DFT results

Within LDA, AlAs₂GaIn₂P₂ [Pm] is found to have a mixing enthalpy with respect to Pmn21 InGaPAs and Pmn21 InAlPAs of 0.584 meV atom⁻¹.